Calculated properties

At the harmonic transition-state theory on optB88-vdW//rev-vdW-DF2 level, the reaction SiI2CH2CHCH2* → CH2CHCH2* + SiI2* on Si-terminated PtSi(011) (axes b < a < c) (remark: the same calculation in rev-vdW-DF2 missed its lab check on barriers; a lower path, on which other bonds change too, may exist) shows a lg(k_fwd/s⁻¹) at 200 °C of 0.9, a lg(k_fwd/s⁻¹) at 300 °C of 3.3, a lg(k_fwd/s⁻¹) at 400 °C of 5.0 and a base-10 logarithm of the per-site reverse rate constant in s⁻¹ at 300 °C and unit coverages of 5.9.
According to PBE0-D3(BJ)//ωB97X-D3(BJ), the gas-phase ion-pair formation e⁻ + SnMeF → SnMe⁺ + F⁻ + e⁻ (remark: not checked against measurements) has a reaction threshold energy from thermochemistry at 0 K of 8.51 eV.
At the B2GP-PLYP-D3(BJ)//ωB97X-D3(BJ) level, the gas-phase dissociation MoCl4(OMe) → MoCl3(OMe) + Cl (remark: not checked against measurements) shows a dissociation energy at 0 K of 2.53 eV.
According to rev-vdW-DF2, TaCl5 on p(2×2)-O/Ru(0001), 0.25 ML O in hcp hollows (non-dissociative adsorption, θ = 0.99 nm⁻²) (remark: not checked against measurements) has an adsorption energy E_ads (negative = exothermic) of -2.67 eV.
At the ωB97M-V/SMD//B3LYP-D4 level, the first transition state in the aqueous cleavage of the Si-Cl bond of SiCl2(OH)-Cl by water (helped by HF) (3 further explicit waters, etchant at 1 mol/L, associative path; at this point: Si-O forms and H transfer) shows a Si(central)–Cl(leaving) Wiberg index of 0.84, an IAO net charge q(Si) of the central atom of 1.39 e, a charge of the departing Cl atom in the intrinsic atomic orbital basis of -0.35 e and a Si-O Wiberg bond order (forming bond) of 0.23.
According to rev-vdW-DF2, breakdown of CH2CHCHCCHCH already adsorbed on copper (111) into CHCHCCHCH* and CH2* (remark: the saddle has no imaginary mode on a rigid slab) has a C–C distance at the transition state (breaking bond) of 2.51 angstrom, a net QTAIM charge on the adsorbate in the transition state of -1.43 e and a ZPE correction to the forward barrier of -0.14 eV.
According to LDA, Y-Nb co-doped m-HfO2 (P21/c), 6.25 cat% Y and 6.25 cat% Nb (on a (001) polar-phase template at 0% epitaxial strain, in its own energetically favored orientation, one Hf28Y2Nb2O64 quasirandom configuration) (remark: not checked against measurements) has a calculated bandgap (counting any defect levels) of 3.16 eV.
At the ωB97M-V//r²SCAN+rVV10 level, bis(acetylacetonato)dicarbonylruthenium adsorbed on a full inhibitor layer of bis(dimethylamino)dimethylsilane (bound by SiMe2(NMe2)2 + H* → SiC4H12N* + C2H7N; 2.1 per nm²), less one molecule per cell, on amorphous SiO2 with 4.1×10¹⁴ OH/cm² (1.45 nm² periodic slab model) (remark: not checked against measurements; one patch of a glass that a learned potential made; the reference layer relaxed to a lower form; the slab has a lower form) shows an adsorption energy for molecular (undissociated) adsorption, negative if favorable of -1.32 eV.
According to r²SCAN ΔSCF, the F–N complex (F_O–N_O) in ordered Hf0.5Zr0.5O2 in Pc, #7 (polar orthorhombic phase, Hf and Zr in alternate (001) planes, charge 0, on the O site with 2 Zr at 2.04 to 2.16 Å and 1 Hf at 2.13 Å and the O site with 2 Hf at 2.12 to 2.24 Å and 2 Zr at 2.15 to 2.26 Å, atom: F with 2 Zr at 2.12 to 2.33 Å, 1 Hf at 2.26 Å, 1 N at 2.53 Å and 3 O at 2.66 to 2.74 Å, part of the defect) (remark: such values missed their lab check, which had only other elements) has a F 1s core-level shift with respect to F_O in the +1 charge state of -0.29 eV, an initial-state contribution to the F 1s core-level shift relative to substitutional F on the O site in charge state +1 of -0.23 eV and a F 1s XPS shift due to final-state effects (referenced to fluorine substituting for oxygen in the +1 charge state) of -0.06 eV.
At the r²SCAN level, the vacancy–F complex (V_Si–F_i) in Si-I (net magnetization 1 μB (q = 0), 2 μB (q = -1)) (remark: the spin is unsure; this method missed its lab check) shows a charge-state transition level (-1/0) referenced to the VBM of 0.68 eV and a charge-state transition level (-1/0) under the CBM of 0.09 eV.
At the B2GP-PLYP-D3(BJ)//ωB97X-D3(BJ) level, the gas-phase dissociation AsH2(OiPr) → AsH2 + OiPr (remark: not checked against measurements) shows a dissociation energy at 0 K of 2.89 eV.
At the r²SCAN level, Si on As's site next to interstitial H in zinc-blende GaAs in F-43m (charge 0, nearly C3v symmetry, local vibrational mode: the 4th highest of 6) shows a harmonic wavenumber ν̃ of 337 cm⁻¹, a harmonic frequency with the defect's H replaced by D of 330 cm⁻¹ and a harmonic LVM frequency ω with ³⁰Si instead of ²⁸Si as the defect Si atom of 330 cm⁻¹.
At the ωB97M-V//r²SCAN+rVV10 level, the reaction Zn(acac)* + Hacac(g) → Zn(acac)2* + H* (on O) at a top Zn atom (originally bonded to 3 O) on bare wurtzite ZnO(10-10) (1.34 nm² cell) (remark: not checked against measurements; a state may be metastable; crowded by its periodic images) shows an energy of reaction for ligand uptake of -1.83 eV.
According to HSE06, the Hf–vacancy complex (Hf_La–V_La) in hexagonal La2O3 in P-3m1, #164 (lowest-energy structure on the migration pathway) (remark: a rival form or path lies close; not checked against measurements) has a lowest principal value of the elastic dipole tensor for q = -2, EF = E_VBM (positive = expansive) of -4.8 eV, a second-largest principal value of the elastic dipole tensor Pij at q = -2 with the Fermi level at the valence band edge (positive sign for expansion) of 1.2 eV and an elastic dipole tensor, max. principal value (q = -2, EF at VBM, > 0 for expansion) of 3.1 eV.
At the PBEsol ΔSCF on r²SCAN geometries level, an O atom (bonded to 4 Hf at 2.09 to 2.55 Å and 1 Ti at 2.42 Å; 2.4 Å into the amorphous HfO2 from the electrode's outer plane) in a stack of amorphous HfO2 between Ti3AlC(001) electrodes (remark: atoms' shifts narrowly missed their lab check; one small model of the interface; the stack's own moments are left out; the oxide's binding energies are probably too high) shows a Fermi-level-referenced O 1s binding energy (calibrated with one measured line) of 532.23 eV.
At the PBEsol (partly with r²SCAN force constants) + T-matrix and Boltzmann transport level, P on Mg's site in MgO in Fm-3m (charge +3, no free-carrier scattering, 1e20 defects/cm³) (remark: the same calculation in r2SCAN missed its lab check on dopants that give free carriers; the defect's scattering is probably a little low) shows a κ_lat(200 K) of 63.4 W/m-K, a κ_lat(400 K) of 31.8 W/m-K and a κ_lat(600 K) of 21.1 W/m-K.
According to r²SCAN-D4/SMD//B3LYP-D4, the aqueous cleavage of the Si-O bond of Si(CH3)3-OSi(OH)3 (a cluster model of a silylated oxide or low-k film) by H3PO4 (reactants plus 3 explicit H2O, etchant conc. 1 M, direct non-adduct route) (remark: this method missed its lab check) has a largest free energy barrier at 25 °C measured from the reactants or any preceding minimum of 102.5 kJ/mol and a decadic logarithm of the Eyring–Polanyi rate per bond in s⁻¹ at 25 °C with etchant at 1 mol dm⁻³ of -5.2.
According to r²SCAN, a Li-on-Al substitution in B3 AlAs has an unpaired electron number in the q = -1 state of 1 and an unpaired electron number in the q = -2 state of 0.0.
According to ωB97M-V without VV10//ωB97X-D3(BJ), gaseous Si(NH2)(OMe)3 (name: aminotrimethoxysilane) (remark: not checked against measurements) has an isotropic static electronic polarizability of 12.1 Å³.
According to LAK on r²SCAN geometries, an O atom (bonded to 1 In and 2 Ga; 3.28 Å from the defect) at interstitial H (charge +1; as a hydroxyl; nearest metals Ga at 2.3 Å, Zn at 2.5 Å, Zn at 2.7 Å, In at 2.8 Å and In at 3.5 Å) in amorphous InGaZnO4 cooled from the melt at 270 K/ps (remark: such values missed their lab check; a learned potential made the glass; includes a lasting rearrangement of the glass) has a ¹⁷O quadrupole coupling constant (C_Q) of 4.12 MHz.
According to ωB97M-V/SMD//B3LYP-D4 with no outer waters, C2H4O3 (solvent: water) (singlet, protonated at alcohol O and carboxyl O; ligand, in any protonation state: glycolate) has a highest occupied molecular orbital (HOMO) energy of -10.455 eV, an orbital energy of the possibly diffuse LUMO of 0.948 eV, a continuum solvation energy of -55.4 kJ/mol and an electric dipole moment (μ) of 5.84 D.
According to HSE06, Hf_W with an adjacent Se vacancy in freestanding single-layer 2H-WSe2 (remark: the spin is unsure; such sites, shapes and spins missed their lab check) has a total spin moment, charge state +1 of 3 Bohr magnetons and a total spin moment, charge state 0 of 2 Bohr magnetons.
At the r²SCAN ΔSCF level, the B–P complex (B_C–P_Si) in 4H-SiC (4H polytype, charge 0, on the C site with 4 Si at 1.89 Å and the Si site with 4 C at 1.88 to 1.89 Å, atom: B with 1 P at 1.85 Å and 3 Si at 1.94 Å, part of the defect) (remark: such values missed their lab check, which had only other elements) shows a B 1s core-level shift with respect to B_Si in the -1 charge state of -2.79 eV, an initial-state contribution to the B 1s core-level shift relative to substitutional B on the Si site in charge state -1 of -2.62 eV and a B 1s XPS shift due to final-state effects (referenced to boron substituting for silicon in the -1 charge state) of -0.17 eV.
According to scalar-relativistic ωB97M-V, a single gas-phase pair of neutral O and Ta atoms (lowest electronic state found, relative to the separated-atom limit) (remark: not checked against measurements) has an energy relative to the separated atoms at R = 0.2 Å of 9171.2 eV, an energy relative to the separated atoms at R = 0.25 Å of 5603.4 eV, an energy relative to the separated atoms at R = 0.3 Å of 3636.6 eV, an energy relative to the separated atoms at R = 0.35 Å of 2427.0 eV, an energy relative to the separated atoms at R = 0.4 Å of 1666.2 eV and an energy relative to the separated atoms at R = 0.45 Å of 1179.3 eV.